{"compound": "clean AlN(11-20) surface", "system": "neutral Be atom on Al's site, 1.07 nm² cell", "method": "r2SCAN+rVV10", "remark": "includes a rearrangement of the surface", "mean length of the Be atom's bonds to the host (in the top atomic layer) [Å]": 1.67, "mean length of the Be atom's bonds to the host (in the second atomic layer) [Å]": 1.80, "mean length of the Be atom's bonds to the host (in the third atomic layer) [Å]": 1.83, "mean length of the Be atom's bonds to the host (in the fourth atomic layer) [Å]": 1.72, "mean length of the Be atom's bonds to the host (in the fifth atomic layer) [Å]": 1.72}